| Crystal | Case | Functional | Remark | Result |
|---|---|---|---|---|
| *CH$_{3}$CH + *O → *CH$_{2}$CH + *OH on Ru(10$\bar{1}$5) | - | optB88-vdW//rev-vdW-DF2 | not checked against measurements | energy change of the surface reaction, each species adsorbed on its own 0.22 eV |
| amorphous HfO$_{2}$ film surface with an areal OH density of 6.7/nm² | reaction O-H* + Ru(PhEt)(Et-chd) → O-Ru(PhEt)(Et-chd·H)* (Ru(PhEt)(Et-chd) = (1-ethyl-1,4-cyclohexadiene)(ethylbenzene)ruthenium), 1.19 nm² supercell | r²SCAN+rVV10 | not checked against measurements; a structure isn't fully relaxed; one patch of a glass that a learned potential made | reaction energy from the separated reactants to the adsorbed products -1.00 eV |
| the reaction CH2CCHC* → CH2CCC* + H* on Ni/Si-terminated NiSi(111) | - | RPBE//rev-vdW-DF2 | not checked against measurements | energy change of the surface reaction, each species adsorbed on its own -0.08 eV |
| *AlHF$_{2}$ → *AlHF + *F over Ir(111) | - | rev-vdW-DF2 | this method puts whole depositions too far uphill; a bond is so stretched that an adsorbate may be little more than its pieces | energy change of the surface reaction, each species adsorbed on its own 1.12 eV |
| reaction Mo(CH2CHCH2)Cp(CO)2* → Mo(cyclo[CCHCHCHCH])(CH2CHCH2)(CO)2* + H* on Mo(321) | - | optB88-vdW//rev-vdW-DF2 | this method puts whole depositions too far uphill | energy change of the surface reaction, each species adsorbed on its own -0.84 eV |
| amorphous HfSiO4 | reaction Hf-O + NH3 → Hf-NH2 + H-O of one molecule with one Hf-O bond, at one 2.16 Å bond picked as typical, with the attacked Hf bonded to 7 O, and the leaving O to 3 Hf at angles of 90° and 147° to the bond | r²SCAN+rVV10 | this method missed its lab check on reaction energies; a learned potential made the glass; other bonds change too; the search is unsure in glasses with a metal; the attacked bond doesn't fully break | energy of the product minus that of the free molecule plus the empty glass 0.48 eV |
| amorphous Si$_{2}$N$_{2}$O with NH$_{2}$, OH and NH surface densities of 1.7, 3.4 and 3.4 nm⁻², respectively | etch step (*NH)2(*O)SiF + HF(g) → (*NH)(*O)SiF2 + *NH2 (HF breaking the Si-N back bond), Si–F = 1.59 Å, Si–O = 1.64 Å and Si–N = 1.69/1.71 Å at the reacting Si before scission of its 1.71 Å bond, 1.18 nm² supercell | rev-vdW-DF2//r²SCAN+rVV10 | not checked against measurements; its edge-sharing tetrahedra may be unusually reactive; one patch of a glass that a learned potential made; one site of one small amorphous model; the surface is metastable, as it has a lower form | E$_{rxn}$ (product minus isolated reactants) -1.11 eV |
| the reaction HN(CH3)2* → N(CH3)2* + H* on Si/Ti-terminated C54-TiSi2(131) (axes a < b < c) | - | RPBE//rev-vdW-DF2 | not checked against measurements | energy change of the surface reaction, each species adsorbed on its own 0.32 eV |